DFT results

CuNi2O4 [Fd-3m]; WC (remark: doubtful); density of states within about 0.4 eV of the Fermi level: 0.539 states/eV per atom; spin polarisation near the Fermi level: 50.46 %
AlB₂As₃ [P6̄m2, #187]; PBE+D3(BJ); density of states within about 0.4 eV of the Fermi level: 0.262 states/eV per atom
Te3MoO12 [Pmm2]; DFT-r2SCAN; density of states within about 0.4 eV of the Fermi level: 0.066 states/eV per atom
WB4 [Immm]; rev-vdW-DF2; density of states within about 0.4 eV of the Fermi level: 0.098 states/eV per atom
Hf₄SiC [Imma, #74]; DFT-r2SCAN; density of states within about 0.4 eV of the Fermi level: 0.538 states/eV per atom
thiospinel CoNi₂S₄, +2% equibiaxial strain in (100), other strain components zero; DFT-PBE; density of states within about 0.4 eV of the Fermi level: 0.605 states/eV per atom; energy relative to the unstrained cell: 9.541 meV/atom; mean in-plane stress, positive in tension: 5.091 GPa
HfTaNbZrO₈ [Cmm2, #35], under uniaxial strain of +3% in the [100] direction; DFT-PBE (remark: doubtful); density of states within about 0.4 eV of the Fermi level: 0.498 states/eV per atom
Ta₂MoReS₈ [Cm, #8], +2.4% (100) biaxial strain; DFT-PBEsol (remark: doubtful); density of states within about 0.4 eV of the Fermi level: 0.233 states/eV per atom
AlB₇P₈ [Imm2, #44], at 0.5 gigapascals; r2SCAN+rVV10; density of states within about 0.4 eV of the Fermi level: 0.045 states/eV per atom
Sn₂GePb₅ [P3m1, #156], under uniaxial strain of +0.75% in the [0001] direction; DFT-r2SCAN; density of states within about 0.4 eV of the Fermi level: 0.248 states/eV per atom
Co₂RuO₄ [Imma, #74]; DFT-r2SCAN; density of states within about 0.4 eV of the Fermi level: 0.267 states/eV per atom; spin polarisation near the Fermi level: 38.78 %; largest spin moment on one atom: 2.342 μB
Sb₄SeS [P3m1, #156]; LDA (VWN) (remark: doubtful); density of states within about 0.4 eV of the Fermi level: 0.467 states/eV per atom
HfTiV₂O₈ [Imm2, #44], +1.6% equibiaxial strain in (001), other strain components zero; LAK; density of states within about 0.4 eV of the Fermi level: 0.294 states/eV per atom; spin polarisation near the Fermi level: 99.97 %; largest spin moment on one atom: 1.131 μB
NbS₂ (niobium disulfide) [Pa3̄, #205], at 8 gigapascals; GFN1-xTB (tight binding); density of states within about 0.4 eV of the Fermi level: 2.054 states/eV per atom; enthalpy relative to the trigonal prismatic (2H) structure: 43.96 meV/atom
NiCo₃Si₈ [R3̄m, #166], at 4 gigapascals; DFT-PBEsol; density of states within about 0.4 eV of the Fermi level: 0.265 states/eV per atom
NbVMo₂S₈ [P6̄m2, #187]; DFT (LDA); density of states within about 0.4 eV of the Fermi level: 0.388 states/eV per atom; spin polarisation near the Fermi level: -3.36 %; largest spin moment on one atom: 0.266 μB
HfRu₂TiO₈ [Pm, #6], at 8 gigapascals; DFT-PBEsol (remark: doubtful: the average over energy may be far from the value at the Fermi level itself, and can even change the other way); density of states within about 0.4 eV of the Fermi level: 0.508 states/eV per atom
Ta₂Se₃Te [P3m1, #156]; DFT-PBE; density of states within about 0.4 eV of the Fermi level: 0.575 states/eV per atom
NbTi₃O₈ [P2/m, #10], +4.5% shear, axes [010] and [001]; RPBE (remark: doubtful); density of states within about 0.4 eV of the Fermi level: 0.340 states/eV per atom
GeV₇C₇Sn [P3m1, #156]; DFT-PBEsol; density of states within about 0.4 eV of the Fermi level: 0.725 states/eV per atom
TaNbW₂S₄Se₄ [P6̄m2, #187], -1.6% (0001) biaxial strain; WC; density of states within about 0.4 eV of the Fermi level: 0.389 states/eV per atom
Ti₂ZrNbGe₂Si₆ [C222, #21], +1.6% (010) biaxial strain; DFT-PBEsol; density of states within about 0.4 eV of the Fermi level: 0.295 states/eV per atom; mean in-plane stress, positive in tension: 4.681 GPa
Cu3PS4 [Pc]; DFT (LDA); density of states within about 0.4 eV of the Fermi level: 0.472 states/eV per atom
Ru₃IrO₈ [Cmmm, #65], -2% (010) biaxial strain; DFT-PBEsol; density of states within about 0.4 eV of the Fermi level: 0.547 states/eV per atom